Calculated properties

tetragonal Hf₅Te₄(110)/SiO₂(100) (I4̄2d) interface by r2SCAN+rVV10 -> closest atomic contact across the interface 1.96 Å
tetragonal NbAs(001)/quartz-type AlAsO₄(011̄2) interface by r2SCAN+rVV10 -> closest atomic contact across the interface 2.12 Å, interface dipole Δ -1.07 eV
In0.0625Ga0.9375As/In0.1875Al0.8125As on In0.25Ga0.75As(001) by HSE06 + SOC -> conduction band discontinuity ΔEc (positive if higher in In₀.₁₈₇₅Al₀.₈₁₂₅As) 0.461 eV, valence band discontinuity ΔEv (positive if higher in In₀.₀₆₂₅Ga₀.₉₃₇₅As) 0.513 eV, theoretical bandgap of In₀.₀₆₂₅Ga₀.₉₃₇₅As 0.973 eV, theoretical bandgap of In₀.₁₈₇₅Al₀.₈₁₂₅As 1.947 eV
chalcopyrite CuBS₂(101)/orthorhombic perovskite GdGaO₃(100) heterointerface by r2SCAN+rVV10 with HSE06 band edges (remark: 4f levels left out) -> valence band discontinuity ΔEv (positive if higher in CuBS₂) 2.74 eV, conduction band discontinuity ΔEc (positive if higher in CuBS₂) -0.34 eV
Cu(001) bonded to SiO₂(001) (α-cristobalite type) by r2SCAN+rVV10 -> interface spacing 0.92 Å
MgCu2-type HfMo₂(111)/orthorhombic Fe₃C(010) interface by r2SCAN+rVV10 -> W_sep 5.14 J/m², closest atomic contact across the interface 2.31 Å, Φ(HfMo₂) − Φ(Fe₃C) 0.53 eV
orthorhombic LaYO₃(100)/cuprite Cu₂O(110) interface by r2SCAN+rVV10 -> W_sep 1.54 J/m², closest atomic contact across the interface 1.79 Å, interface dipole Δ -1.08 eV
YSb on AlGaAs2(110) by r2SCAN with HSE06 band edges (remark: this method failed a lab check: a barrier's change between two contacts on one III–V crystal; this method failed a lab check: a barrier's change between two nitrides or other such compounds on Si or Ge) -> ΦBn 1.04 eV, ΦBp 0.70 eV
Tm in contact with AlSb(110) by DFT-r2SCAN -> interface energy -1.42 J/m²
Pd(111) on B-ended ScB2(0001) (aluminium diboride structure) by r2SCAN+rVV10 (remark: this method failed its lab check) -> W_sep 4.85 J/m², adhesion work (no more than twice the surface energy of the metal) 3.78 J/m², Young contact angle θY 0 degrees
amorphous Ta2O5 on Si by DFT-r2SCAN (remark: a learned potential made the glass; this method failed its lab check) -> dielectric layer mass density 6.855 g/cc, high-frequency dielectric constant of the insulator 3.909
F-43m GaSb(110) on P-4m2 InGaSb2(112) [zincblende (110)], fit 2 by r2SCAN+rVV10 (remark: not checked against measurements) -> valence band discontinuity ΔEv (positive if higher in GaSb) -0.07 eV, conduction band discontinuity ΔEc (positive if higher in GaSb) 0.37 eV
CaSi in contact with α-Ga₂O₃(0001) by r2SCAN with HSE06 band edges (remark: this method failed its lab check) -> ΦBn -0.03 eV, ΦBp 4.65 eV
BaTiO₃/KTaO₃ heterojunction, (001) orientation, at the in-plane lattice constant of BaTiO₃ by a dielectric-dependent hybrid + SOC -> valence band discontinuity ΔEv (positive if higher in BaTiO₃) 0.413 eV, theoretical bandgap of BaTiO₃ 3.187 eV, theoretical bandgap of KTaO₃ 3.768 eV
Ni(001) on Si-ended La2SiO5(010) (X1 oxyorthosilicate structure) by r2SCAN+rVV10 -> interface spacing 1.57 Å
WTeSe on HfSe2 by HSE06 with r2SCAN's spin-orbit shift -> theoretical bandgap of HfSe₂ 1.132 eV, theoretical bandgap of WTeSe 1.493 eV
P-3m1 La2O3(0001) on Pm-3m NiAl(111) by r2SCAN+rVV10 (remark: this method missed its lab check) -> static dielectric constant ε⊥ of the film perpendicular to its plane 25.1
orthorhombic InBr(010)/tetragonal BaS₃(001) interface by r2SCAN+rVV10 -> W_sep 0.26 J/m², closest atomic contact across the interface 3.10 Å, interface dipole Δ -0.12 eV
orthorhombic PdSi(011)/high-temperature BaSiO₃(001) interface by r2SCAN+rVV10 (remark: this method failed a lab check: work of separation) -> W_sep 1.23 J/m²
VSi2 on AlAs(001) by r2SCAN with HSE06 band edges (remark: this method failed a lab check: a barrier's change between two contacts on one III–V crystal; this method failed a lab check: a barrier's change between two nitrides or other such compounds on Si or Ge) -> ΦBn 1.13 eV, ΦBp 0.86 eV
NaCl-type TbAs(100)/zinc-blende BN(100) interface by r2SCAN+rVV10 -> closest atomic contact across the interface 2.17 Å, interface dipole Δ -0.61 eV
MgS₁₋ₓSeₓ (x = 0.5)/HgₓZn₁₋ₓSe (x = 0.25) heterojunction, (001) orientation, at the in-plane lattice constant of GaAs by HSE06 + SOC -> conduction band discontinuity ΔEc (positive if higher in Hg₀.₂₅Zn₀.₇₅Se) -1.112 eV, valence band discontinuity ΔEv (positive if higher in MgS₀.₅Se₀.₅) -1.233 eV, theoretical bandgap of MgS₀.₅Se₀.₅ 3.804 eV, theoretical bandgap of Hg₀.₂₅Zn₀.₇₅Se 1.459 eV
orthorhombic YF₃(010)/cubic TiN(100) interface by r2SCAN+rVV10 (remark: this method missed its lab check) -> film material's bulk static relative permittivity normal to the interface 8.93, bulk high-frequency dielectric constant of the film material along the film normal 2.59
orthorhombic Ba₅Sb₄(100)/cubic CaS(100) heterointerface by r2SCAN+rVV10 with HSE06 band edges -> valence band discontinuity ΔEv (positive if higher in Ba₅Sb₄) 1.93 eV, conduction band discontinuity ΔEc (positive if higher in Ba₅Sb₄) -0.75 eV
MgPd in contact with ZnO(0001) by r2SCAN with HSE06 band edges (remark: this method failed its lab check) -> ΦBn -0.81 eV, ΦBp 3.31 eV
Pnma ScAlO3(100) on Amm2 BaTiO3(010) by r2SCAN+rVV10 -> W_sep 1.65 J/m², closest atomic contact across the interface 1.89 Å, interface dipole Δ 0.55 eV
tetragonal TeO₂(101)/hexagonal WSe₂(0001) heterointerface by r2SCAN+rVV10 with HSE06 band edges -> valence band discontinuity ΔEv (positive if higher in TeO₂) -1.90 eV, conduction band discontinuity ΔEc (positive if higher in TeO₂) 0.81 eV
Se_Si at the PtSi(001)/Si(001) interface, 0.84 × 10¹⁴ atoms per square centimeter by DFT-r2SCAN (remark: the Fermi level reaches a band edge; an idealized interface; this method failed its lab check) -> ΔΦBn (doped − undoped) -0.29 eV
rhombohedral Pt₃Te₄(0001)/orthorhombic Ba₂PdF₆(111) interface by r2SCAN+rVV10 -> closest atomic contact across the interface 2.97 Å, interface dipole Δ 0.28 eV
C_Si substitutional impurity at the WSi₂(110)∥Si(001) interface, 1.12 × 10¹⁴ atoms per square centimeter by DFT-HSE06 (remark: another sort of site lies lower; an idealized interface; the same calculation in r2SCAN failed its lab check) -> n-type SBH 0.77 eV, ΦBp 0.38 eV
ScSn₂ in contact with c-BN(001) by r2SCAN with HSE06 band edges (remark: this method failed its lab check) -> ΦBn 2.52 eV, ΦBp 3.26 eV
rhombohedral NdAlO₃(0001)/rhombohedral Al₂O₃(011̄2) interface by r2SCAN+rVV10 -> W_sep 2.00 J/m², closest atomic contact across the interface 1.85 Å, interface dipole Δ -1.57 eV